Mg$_{3}$Cd$_{3}$Se$_{5}$Te (P3m1) | PBEsol | θ$_{D}$ from elastic constants: 194.3 K
PoAlGaO$_{4}$ (I$\bar{4}$m2) | PBEsol (remark: without LO-TO splitting) | highest Γ-point phonon frequency: 800 cm^-1
Ti$_{3}$Mo$_{5}$ (Cmmm) | HSE06 | enthalpy of formation: -0.01 eV per atom
Ta2V2WCr (P4mm) | LDA | electronic DOS in a window of about ±0.2 eV centered on the Fermi energy: 1.075 states/eV per atom
ordered CaAuAs$_{0.75}$P$_{0.25}$ (Fmm2) | PBEsol | enthalpy of formation: -0.86 eV per atom
SrPtSi2 (R-3m) | PBEsol | enthalpy of formation: -0.78 eV per atom
Pd3Zn (Pm-3m), +1.5% biaxial strain in the (001) plane | LDA (VWN) | electronic DOS in a window of about ±0.2 eV centered on the Fermi energy: 1.051 states/eV per atom | mean Fermi velocity ⟨v$_{F}$⟩: 3.489 10⁵ m/s
Li$_{4}$CuNI$_{2}$ (Immm) | AK13 (remark: doubtful) | hole effective mass (harmonic mean over directions): 1.504 m_e
Ta2WTiC2 (Pm) | v2-sregTM | electronic DOS in a window of about ±0.2 eV centered on the Fermi energy: 0.282 states/eV per atom
K$_{3}$P (P6$_{3}$/mmc), +2.4% biaxial strain in the (0001) plane | vdW-DF-cx | strain energy: 4.805 meV/atom | average in-plane stress (tensile positive): 0.889 GPa
Ba$_{2}$BN$_{2}$H (R$\bar{3}$m) | PET-MAD-S 1.6 (machine-learned potential) | enthalpy of formation: -1.07 eV per atom
Nb$_{8}$Pd (I4/mmm) | MACE-MPA-0 (machine-learned potential) (remark: without LO-TO splitting) | highest Γ-point phonon frequency: 212 cm^-1
In$_{2}$YSi$_{2}$ (I4/mmm) | r2SCAN | electronic DOS in a window of about ±0.2 eV centered on the Fermi energy: 0.507 states/eV per atom | ħω_p (directional average): 7.081 eV | basal-plane Drude plasma energy ħω_p: 5.739 eV | free-carrier plasma energy in the c direction: 9.193 eV | direction-averaged resistivity scaling figure of merit (ρ$_{0λ}$): 9.492 10⁻¹⁶ Ω m² | ab-plane ρ × λ: 13.70 10⁻¹⁶ Ω m²
ordered Ba$_{0.25}$Ca$_{0.75}$O (Cmmm) | PBEsol | volume per atom: 15.4 Å3/atom
Pt$_{6}$ZnSb (Fm$\bar{3}$m) | PBEsol | bulk elastic modulus: 234 GPa
ordered Sc$_{0.5}$In$_{0.5}$YN$_{2}$ (C2/m) | r2SCAN | electron effective mass m*: 0.39 m_e